Q: What does the study of adsorption in HSE06 (starting from r²SCAN's structures) give for the (001) facet of V6Rh27Cd17Zn12Ge (space group Fmm2, #42)?
A: The hybrid-DFT (HSE06) adsorption energy for *H is -0.10 eV.

Q: What does the study of adsorption in HSE06 (starting from r²SCAN's structures) give for the (0001) facet of Pd4Sn (space group R-3m, #166)?
A: The hybrid-DFT (HSE06) adsorption energy for *H is -0.56 eV, the hybrid-DFT (HSE06) adsorption energy for *S is -0.38 eV and the difference in adsorption energies (H minus S) at the HSE06 level is -0.18 eV.

Task: estimate the the study of adsorption in HSE06 (starting from r²SCAN's structures) result for the (101) surface of LiSr2MgZnGaN4 (space group P21) (slab: large) (remark: at this coverage).
Answer: hybrid-DFT (HSE06) adsorption energy for *H -0.69 eV

Task: estimate the the study of adsorption in HSE06 (starting from r²SCAN+rVV10's structures) result for the (10-1) facet of Ba2VSe4 (space group P21/m, #11) (slab: large).
Answer: hybrid-DFT (HSE06) adsorption energy for *H 0.26 eV

Q: What does the study of adsorption in HSE06 (starting from r²SCAN's structures) give for the (001) facet of MnIn2I4 (space group I-42m, #121)?
A: The hybrid-DFT (HSE06) adsorption energy for *H is 1.39 eV.

Q: What does the study of adsorption in HSE06 (starting from r²SCAN's structures) give for the (101) facet of NiIn3 (space group P42/mnm, #136)?
A: The hybrid-DFT (HSE06) adsorption energy for *H is -0.21 eV, the E_ads of CO (HSE06) is -1.11 eV and the ΔE_ads(H) − ΔE_ads(CO) (HSE06) is 0.91 eV.

Task: estimate the the study of adsorption in HSE06 (starting from r²SCAN's structures) result for the (3-1-24) facet of Y13HfGe7Se7 (space group R3, #146) (remark: on one of two sides that nearly tie).
Answer: hybrid-DFT (HSE06) adsorption energy for *H -0.15 eV

Q: What does the study of adsorption in HSE06 (starting from r²SCAN's structures) give for the (010) facet of LiCu3ZnSi2S7 (space group Cc, #9) (slab: large) (remark: at this coverage)?
A: The hybrid-DFT (HSE06) adsorption energy for *H is -0.19 eV.

Q: What does the study of adsorption in HSE06 (starting from r²SCAN's structures) give for the (100) facet of Ni2Zn3Si (space group Fd-3m, #227)?
A: The hybrid-DFT (HSE06) adsorption energy for *H is -0.45 eV, the E_ads of CO (HSE06) is -1.36 eV and the ΔE_ads(H) − ΔE_ads(CO) (HSE06) is 0.91 eV.

Task: estimate the the study of adsorption in HSE06 (starting from r²SCAN's structures) result for the (010) facet of nickel germanide (space group Cmcm, #63).
Answer: hybrid-DFT (HSE06) adsorption energy for *H 0.36 eV, hybrid-DFT (HSE06) adsorption energy for *S -0.49 eV and difference in adsorption energies (H minus S) at the HSE06 level 0.85 eV

Task: estimate the the study of adsorption in HSE06 (starting from r²SCAN's structures) result for the (010) facet of monoclinic Cu2SiS3 (slab: large) (remark: at this coverage).
Answer: hybrid-DFT (HSE06) adsorption energy for *H 0.19 eV

Q: What does the study of adsorption in HSE06 (starting from r²SCAN+rVV10's structures) give for the (100) surface of CoRh2S4 (space group C2/m)?
A: The hybrid-DFT (HSE06) adsorption energy for *H is -1.01 eV, the hybrid-DFT (HSE06) adsorption energy for *S is -0.73 eV and the difference in adsorption energies (H minus S) at the HSE06 level is -0.28 eV.

Task: estimate the the study of adsorption in HSE06 (starting from r²SCAN's structures) result for the (10-1) facet of Mg3WN4 (space group P2/c, #13) (slab: large).
Answer: hybrid-DFT (HSE06) adsorption energy for *H -0.08 eV

Task: estimate the the study of adsorption in HSE06 (starting from r²SCAN's structures) result for the (0001) facet of Mo2AuN (space group R-3m, #166).
Answer: hybrid-DFT (HSE06) adsorption energy for *H 0.33 eV

Task: estimate the the study of adsorption in HSE06 (starting from r²SCAN's structures) result for the (001) surface of CuAg5 (space group P4/nmm) (remark: on one of two sides that nearly tie).
Answer: hybrid-DFT (HSE06) adsorption energy for *H 0.25 eV, E_ads of CO (HSE06) -0.13 eV and ΔE_ads(H) − ΔE_ads(CO) (HSE06) 0.37 eV

Task: estimate the the study of adsorption in HSE06 (starting from r²SCAN's structures) result for the (0001) facet of Ti3Al25 (space group R-3m, #166).
Answer: hybrid-DFT (HSE06) adsorption energy for *H 0.28 eV, hybrid-DFT (HSE06) adsorption energy for *N -1.25 eV and difference in adsorption energies (H minus N) at the HSE06 level 1.53 eV

Q: What does the study of adsorption in HSE06 (starting from r²SCAN's structures) give for the (001) surface of Ta2Ru8Ga7Ge (space group Amm2) (remark: on one of two sides that nearly tie)?
A: The hybrid-DFT (HSE06) adsorption energy for *H is -0.52 eV, the E_ads of CO (HSE06) is -0.20 eV and the ΔE_ads(H) − ΔE_ads(CO) (HSE06) is -0.32 eV.

Task: estimate the the study of adsorption in HSE06 (starting from r²SCAN's structures) result for the (100) surface of Ga2AlIrO6 (space group P21/m) (remark: at this coverage).
Answer: hybrid-DFT (HSE06) adsorption energy for *H 1.74 eV

Task: estimate the the study of adsorption in HSE06 (starting from r²SCAN's structures) result for the (112) surface of Pd4S (space group P-421c).
Answer: hybrid-DFT (HSE06) adsorption energy for *H -0.67 eV

Q: What does the study of adsorption in HSE06 (starting from r²SCAN's structures) give for the (001) facet of ScTa2C3 (space group Immm, #71)?
A: The hybrid-DFT (HSE06) adsorption energy for *H is -0.33 eV.

Task: estimate the the study of adsorption in HSE06 (starting from r²SCAN's structures) result for the (110) facet of HfTaC2 (space group P4/mmm, #123).
Answer: hybrid-DFT (HSE06) adsorption energy for *H 0.07 eV, hybrid-DFT (HSE06) adsorption energy for *N 0.34 eV and difference in adsorption energies (H minus N) at the HSE06 level -0.28 eV

Q: What does the study of adsorption in HSE06 (starting from r²SCAN's structures) give for the (001) facet of Ni10Ir5OsTe32 (space group C2/m, #12)?
A: The hybrid-DFT (HSE06) adsorption energy for *H is -0.40 eV, the hybrid-DFT (HSE06) adsorption energy for *S is 0.48 eV and the difference in adsorption energies (H minus S) at the HSE06 level is -0.88 eV.

Task: estimate the the study of adsorption in HSE06 (starting from r²SCAN+rVV10's structures) result for the (001) facet of ZnMoTeO6 (space group P21212, #18).
Answer: hybrid-DFT (HSE06) adsorption energy for *H -0.04 eV

Task: estimate the the study of adsorption in HSE06 (starting from r²SCAN's structures) result for the (0001) surface of Ni3In2Sb (space group P6/mmm).
Answer: hybrid-DFT (HSE06) adsorption energy for *H -0.65 eV, hybrid-DFT (HSE06) adsorption energy for *S -0.91 eV and difference in adsorption energies (H minus S) at the HSE06 level 0.26 eV

Task: estimate the the study of adsorption in HSE06 (starting from r²SCAN's structures) result for the (100) facet of Nd2Bi2Ti3O12 (space group Aea2, #41).
Answer: hybrid-DFT (HSE06) adsorption energy for *H 0.07 eV

Q: What does the study of adsorption in HSE06 (starting from r²SCAN's structures) give for the (001) surface of Pt4Ge2As3Se3 (space group P21)?
A: The hybrid-DFT (HSE06) adsorption energy for *H is -0.22 eV, the hybrid-DFT (HSE06) adsorption energy for *S is 0.32 eV and the difference in adsorption energies (H minus S) at the HSE06 level is -0.53 eV.

Task: estimate the the study of adsorption in HSE06 (starting from r²SCAN's structures) result for the (110) surface of tetragonal WSi2 (space group I4/mmm).
Answer: hybrid-DFT (HSE06) adsorption energy for *H -0.36 eV, hybrid-DFT (HSE06) adsorption energy for *Cl -1.23 eV and difference in adsorption energies (H minus Cl) at the HSE06 level 0.87 eV

Task: estimate the the study of adsorption in HSE06 (starting from r²SCAN's structures) result for the (100) surface of rock-salt ScP (space group Fm-3m).
Answer: hybrid-DFT (HSE06) adsorption energy for *H 0.73 eV, E_ads of CO (HSE06) -0.49 eV and ΔE_ads(H) − ΔE_ads(CO) (HSE06) 1.22 eV

Task: estimate the the study of adsorption in HSE06 (starting from r²SCAN's structures) result for the (112) facet of Mg3ZnO4 (space group I4/mmm, #139).
Answer: hybrid-DFT (HSE06) adsorption energy for *H -0.03 eV

Task: estimate the the study of adsorption in HSE06 (starting from r²SCAN+rVV10's structures) result for the (100) surface of YBiS3 (space group Pnma) (slab: large) (remark: at this coverage).
Answer: hybrid-DFT (HSE06) adsorption energy for *H 1.01 eV

Q: What does the study of adsorption in HSE06 (starting from r²SCAN's structures) give for the (101) facet of Hf4Si3As5 (space group Pm, #6) (remark: on one of two sides that nearly tie)?
A: The hybrid-DFT (HSE06) adsorption energy for *H is -0.66 eV, the E_ads of OH (HSE06) is -1.91 eV and the ΔE_ads(H) − ΔE_ads(OH) (HSE06) is 1.25 eV.

Q: What does the study of adsorption in HSE06 (starting from r²SCAN's structures) give for the (100) facet of Sr2Bi2O5 (space group P21/m, #11)?
A: The hybrid-DFT (HSE06) adsorption energy for *H is 0.64 eV.